DFT results

Ti4Cu3Hg (I4/mmm)
functional: DFT-r2SCAN
maximum zone-centre vibrational frequency of the computational cell: 305.6 cm^-1

Ag2 Ge1 Te4 Zn1 (I-4)
functional: DFT-r2SCAN
remark: without LO-TO splitting
ω_max(Γ): 214 cm^-1

Si1 Ta1 (Cmcm)
functional: MACE-MPA-0 (machine-learned potential)
remark: without LO-TO splitting
ω_max(Γ): 416 cm^-1

Au1 Ir2 Sc4 (R-3m)
functional: MACE-MPA-0 (machine-learned potential)
lowest zone-center optical phonon frequency (negative if imaginary): 73.77 cm^-1

Ge3 Si1 Sn4 (R3m)
functional: DFT-PBEsol
V/N: 28.2 A^3/atom

LiSrP (P-6m2)
functional: DFT-PBEsol
V/N: 21.8 A^3/atom

Ag1 As4 Ba1 Li3 Sr3 (Cm)
functional: PET-MAD-S 1.6 (machine-learned potential)
transverse elastic wave velocity in the polycrystal: 2.690 km s⁻¹
Debye temperature derived from elastic moduli: 302.8 K

Cu1 Li3 (Pmm2)
functional: DFT-HSE06
near-Fermi-level density of states (DOS, window half-width ≈ 0.2 eV): 0.309 states/eV per atom
average Fermi velocity: 8.368 10⁵ m/s
G_VRH: 7.99 GPa
Young's modulus (Voigt–Reuss–Hill average): 21.71 GPa
polycrystalline Poisson's ratio ν (Hill average): 0.358
speed of sound (longitudinal, polycrystalline): 4.008 km s⁻¹

Kr (krypton) (P63/mmc), pressurized to 1 GPa
functional: HSE06+D3
V/N: 42.6 A^3/atom

Cd1 Se5 Zn4 (R3m)
functional: PET-OMAD-S (machine-learned potential)
remark: without LO-TO splitting
ω_max(Γ): 238 cm^-1

Co2 Cr1 (Immm)
functional: DFT-PBEsol
V/N: 10.3 A^3/atom

Cu6 Mo1 Nb1 (P4/mmm), cell parameters taken from NbMoAl6
functional: PBEsol+DMFT
largest local d moment surviving at long times in the paramagnet: 2.504 μ_B
largest instantaneous d-shell magnetic moment: 2.973 μ_B